With MACE-MPA-0+D3(BJ) (machine-learned potential), we obtain for the (010) surface of Sr2PbSnO6 (P21/c) (8.8 Å film) a γ_surf of 1.22 J/m².

With r2SCAN+rVV10, we obtain for the (11-20) surface of MoNi2 (P6/mmm) (10.1 Å film) a γ_surf of 3.25 J/m².

With MACE-MPA-0 (machine-learned potential), we obtain for AgCu2Al(100) (Pmmn) (12.9 Å thick) a γ_surf of 1.06 J/m².

Calculations on CuBO2(110) (I-42d) (6.1 Å thick) with HSE06 hybrid DFT yield a γ_surf of 0.37 J/m².

Calculations on TiFeCoGa(110) (F-43m) (8.1 Å thick) with MACE-MPA-0 (machine-learned potential) yield a γ_surf of 2.15 J/m².

Calculations on LaSO(110) (Cmce) (10.7 Å thick) with r2SCAN meta-GGA yield a γ_surf of 0.97 J/m².

With DFT-LDA, we obtain for Ti4In2C(001) (I41/amd) (6.4 Å thick) (remark: doubtful: it includes the strain energy of another functional's geometry) a γ_surf of 1.35 J/m².

With r2SCAN meta-GGA, we obtain for a (010) slab of manganese gallate (MnGa2O4) (C2/m) (6.0 Å thick) (remark: not the ground state) a γ_surf of 1.02 J/m².